DFT results

Q: What does DFT-PBEsol give for a stepped Rh(100) surface with a single Pt adatom at a close-packed step?
A: The distance to the nearest Rh atom (at the step's foot) is 2.57 Å, the Bader charge (at the step's foot) is -0.26 e and the magnitude of its Hirshfeld spin moment (at the step's foot) is 0.00 μB.